Simulation summary

Compound; Case; Functional; Remark; Result
methylated amorphous SiO2 (a model of SiOCH), with 2.8 Si-CH3 and 1.4 OH per nm²; reaction MoF6 → MoF5* + F* (opening one of the surface's Si-O bonds), 1.45 nm² cell, gas at 10 Pa; transition-state theory on HSE06-D3(BJ)//r2SCAN+rVV10; "r2SCAN+rVV10 missed its lab check on sticking probabilities; one patch of a glass that a learned potential made; the product can fall back, so it assumes a further step that takes 1 s; the slab may have a lower form; with estimated vibrations"; "common logarithm of the net per-site reaction rate in s⁻¹ at 150 °C, competition from other reactions ignored -8.2; common logarithm of the net per-site reaction rate in s⁻¹ at 250 °C, competition from other reactions ignored -7.1; common logarithm of the net per-site reaction rate in s⁻¹ at 350 °C, competition from other reactions ignored -7.9; common logarithm of the net per-site reaction rate in s⁻¹ at 450 °C, competition from other reactions ignored -8.7"
O-covered TiN(111) (1 ML O in the sites the next N layer would occupy), 1/3 of the O carrying H; reaction O-H* + MoO2Cl2 → O-MoOCl2(OH)*, cell footprint 0.93 nm², gas pressure set to 10 Pa; transition-state theory on rev-vdW-DF2//r2SCAN+rVV10; "this method missed its lab check on sticking probabilities; crowded by its periodic images; the adsorbed molecule is an ion; the product can fall back, so it assumes a further step that takes 1 s"; "common logarithm of the net per-site reaction rate in s⁻¹ at 150 °C, competition from other reactions ignored -1.4; common logarithm of the net per-site reaction rate in s⁻¹ at 250 °C, competition from other reactions ignored -3.7; common logarithm of the net per-site reaction rate in s⁻¹ at 350 °C, competition from other reactions ignored -5.3; common logarithm of the net per-site reaction rate in s⁻¹ at 450 °C, competition from other reactions ignored -6.4"
a-Al2O3 (7.2 OH/nm²); "reaction O-H* + MoO2Cl2 → O-MoO2Cl* + HCl at a full inhibitor layer of (dimethylamino)trimethylsilane (bound by SiMe3(NMe2) + H* → SiC3H9* + C2H7N; 2.7 per nm²), less one molecule per cell,, cell footprint 1.11 nm², gas pressure set to 10 Pa"; transition-state theory on ωB97M-V//r2SCAN+rVV10; "not checked against measurements; one patch of a glass that a learned potential made; the slab has a lower form; with estimated vibrations"; "common logarithm of the net per-site reaction rate in s⁻¹ at 250 °C, competition from other reactions ignored 4.2; common logarithm of the net per-site reaction rate in s⁻¹ at 400 °C, competition from other reactions ignored 4.0; common logarithm of the net per-site reaction rate in s⁻¹ at 550 °C, competition from other reactions ignored 3.6"
clean W(110); "reaction MoO2Cl2 → MoO2Cl* + Cl* at a full inhibitor layer of acetic acid (bound by AcOH → C2H3O2* + ½ H2; 7.4 per nm²), less one molecule per cell,, cell footprint 1.48 nm², gas pressure set to 10 Pa"; transition-state theory on r2SCAN+rVV10; "not checked against measurements; a product has no bond to the surface, and might desorb; an unconfirmed saddle; the inhibitors move aside, over an unknown barrier; the product can fall back, so it assumes a further step that takes 1 s; with estimated vibrations"; "common logarithm of the net per-site reaction rate in s⁻¹ at 250 °C, competition from other reactions ignored -17.2; common logarithm of the net per-site reaction rate in s⁻¹ at 400 °C, competition from other reactions ignored -16.1; common logarithm of the net per-site reaction rate in s⁻¹ at 550 °C, competition from other reactions ignored -15.7"
a-HfO2 (6.7 OH/nm²); "reaction [C3H7O]* + HfCp(NMe2)3 → NMe2* + [C3H7O]Hf(C5H5)(NMe2)2 (HfCp(NMe2)3 = (cyclopentadienyl)tris(dimethylamido)hafnium) at a full inhibitor layer of isopropanol (bound by iPrOH + OH* → C3H7O* + H2O; 5.0 per nm²), less one molecule per cell,, cell footprint 1.19 nm², gas pressure set to 10 Pa"; transition-state theory on HSE06-D3(BJ)//r2SCAN+rVV10; "not checked against measurements; from a constrained structure, not a true saddle; one patch of a glass that a learned potential made; the final products' energy is unknown; with estimated vibrations"; "common logarithm of the net per-site reaction rate in s⁻¹ at 150 °C, competition from other reactions ignored -51.1; common logarithm of the net per-site reaction rate in s⁻¹ at 250 °C, competition from other reactions ignored -42.7; common logarithm of the net per-site reaction rate in s⁻¹ at 350 °C, competition from other reactions ignored -37.0"
(0001) surface of β-Si3N4 with 6.0 OH and 6.0 NH groups per square nanometre; "reaction O-H* + HfCl4 → O-HfCl3* + HCl at a full inhibitor layer of (dimethylamino)trimethylsilane (bound by SiMe3(NMe2) + H* → SiC3H9* + C2H7N; 2.0 per nm²), cell footprint 1.50 nm², gas pressure set to 10 Pa"; transition-state theory on rev-vdW-DF2//r2SCAN+rVV10; "not checked against measurements; from a constrained structure, not a true saddle; the slab has a lower form; with estimated vibrations"; "common logarithm of the net per-site reaction rate in s⁻¹ at 150 °C, competition from other reactions ignored -14.5; common logarithm of the net per-site reaction rate in s⁻¹ at 250 °C, competition from other reactions ignored -11.9; common logarithm of the net per-site reaction rate in s⁻¹ at 350 °C, competition from other reactions ignored -10.2"
clean Cu(111); "reaction [C4H9O3P]H* + Hf(MeCp)2Me(OMe) → [C4H9O3P]Hf(MeCp)2(OMe)* + CH4 (Hf(MeCp)2Me(OMe) = methoxo(methyl)bis(methylcyclopentadienyl)hafnium) at a full inhibitor layer of butylphosphonic acid (bound by BuPO3H2 → PC4H10O3* + ½ H2; 5.4 per nm²), less one molecule per cell,, cell footprint 1.48 nm², gas pressure set to 10 Pa"; transition-state theory on rev-vdW-DF2//r2SCAN+rVV10; "not checked against measurements; the reference layer relaxed to a lower form; with estimated vibrations"; "common logarithm of the net per-site reaction rate in s⁻¹ at 150 °C, competition from other reactions ignored -26.7; common logarithm of the net per-site reaction rate in s⁻¹ at 250 °C, competition from other reactions ignored -22.3; common logarithm of the net per-site reaction rate in s⁻¹ at 350 °C, competition from other reactions ignored -19.2"
AlN(0001) with 3/4 ML NH2 and 1/4 ML NH3 on the top-layer Al atoms; reaction N-H* + Ru(EtCp)(dmpd) → N-Ru(dmpd)* + EtCpH (Ru(EtCp)(dmpd) = (2,4-dimethylpentadienyl)(ethylcyclopentadienyl)ruthenium), cell footprint 1.00 nm², gas pressure set to 10 Pa; transition-state theory on optB88-vdW//r2SCAN+rVV10; "r2SCAN+rVV10 missed its lab check on sticking probabilities; an upper limit; crowded by its periodic images; the polar slab has an unscreened field; with estimated vibrations"; "common logarithm of the net per-site reaction rate in s⁻¹ at 150 °C, competition from other reactions ignored -27.7; common logarithm of the net per-site reaction rate in s⁻¹ at 250 °C, competition from other reactions ignored -22.7; common logarithm of the net per-site reaction rate in s⁻¹ at 350 °C, competition from other reactions ignored -19.2; common logarithm of the net per-site reaction rate in s⁻¹ at 450 °C, competition from other reactions ignored -16.7"
clean Ru(0001); "reaction MoCl5 → MoCl4* + Cl* at a full inhibitor layer of pyridine (bound by pyridine → pyridine*; 2.5 per nm²), cell footprint 1.57 nm², gas pressure set to 10 Pa"; transition-state theory on r2SCAN+rVV10; "not checked against measurements; includes a rearrangement of the surface; the inhibitors move aside, over an unknown barrier; with estimated vibrations"; "common logarithm of the net per-site reaction rate in s⁻¹ at 250 °C, competition from other reactions ignored 4.1; common logarithm of the net per-site reaction rate in s⁻¹ at 400 °C, competition from other reactions ignored 4.1; common logarithm of the net per-site reaction rate in s⁻¹ at 550 °C, competition from other reactions ignored 4.0"
a-TiO2 (4.1 OH/nm²); reaction O-H* + Hf(OiPr)4 → O-Hf(OiPr)3* + iPrOH (Hf(OiPr)4 = tetraisopropoxohafnium), cell footprint 1.46 nm², gas pressure set to 10 Pa; transition-state theory on r2SCAN+rVV10; "this method missed its lab check on sticking probabilities; includes a surface proton's move; no saddle was found; one patch of a glass that a learned potential made; the path is probably at a poor site"; "common logarithm of the net per-site reaction rate in s⁻¹ at 150 °C, competition from other reactions ignored 1.3; common logarithm of the net per-site reaction rate in s⁻¹ at 250 °C, competition from other reactions ignored 4.0; common logarithm of the net per-site reaction rate in s⁻¹ at 350 °C, competition from other reactions ignored 4.0; common logarithm of the net per-site reaction rate in s⁻¹ at 450 °C, competition from other reactions ignored 4.0"
clean Mo(110); "reaction Mo(cht)(CO)3 → Mo(cht)(CO)2* + CO* (Mo(cht)(CO)3 = tricarbonyl(cycloheptatriene)molybdenum) at a full inhibitor layer of pyridine (bound by pyridine → C5H4N* + ½ H2; 4.6 per nm²), cell footprint 1.54 nm², gas pressure set to 10 Pa"; transition-state theory on r2SCAN+rVV10; "not checked against measurements; a spectator ligand has slipped on or left its metal; from a constrained structure, not a true saddle; the inhibitors move aside, over an unknown barrier; the top may be a constrained point on the way into the layer; with estimated vibrations"; "common logarithm of the net per-site reaction rate in s⁻¹ at 150 °C, competition from other reactions ignored -31.5; common logarithm of the net per-site reaction rate in s⁻¹ at 250 °C, competition from other reactions ignored -26.1; common logarithm of the net per-site reaction rate in s⁻¹ at 350 °C, competition from other reactions ignored -22.5"
amorphous WO3 slab with a surface OH density of 4.1 per nm², modeling the native oxide on tungsten; "reaction O-H* + MoO2Cl2 → O-MoO2Cl* + HCl at a full inhibitor layer of (dimethylamino)trimethylsilane (bound by SiMe3(NMe2) + H* → SiC3H9* + C2H7N; 2.7 per nm²), less one molecule per cell,, cell footprint 1.46 nm², gas pressure set to 10 Pa"; transition-state theory on optB88-vdW//r2SCAN+rVV10; "not checked against measurements; one patch of a glass that a learned potential made; with estimated vibrations"; "common logarithm of the net per-site reaction rate in s⁻¹ at 250 °C, competition from other reactions ignored -6.4; common logarithm of the net per-site reaction rate in s⁻¹ at 400 °C, competition from other reactions ignored -5.2; common logarithm of the net per-site reaction rate in s⁻¹ at 550 °C, competition from other reactions ignored -4.4"